A nanosheet of CdI2 was studied in PW91, where its E_vac − E_CBM equals 4.00 eV.
Within rev-vdW-DF2, a nanosheet of SnGeSe2 (+4% biaxial strain in its plane) (remark: doubtful) is found to have an E_vac − E_CBM of 4.01 eV.
Within r2SCAN, a sheet of Hg2CrO4 (on the lattice of Hg2MoO4) (remark: doubtful) is found to have an E_vac − E_CBM of 5.58 eV.
A nanosheet of BiSbTe3 was studied in PBEsol, where its E_vac − E_CBM equals 4.36 eV.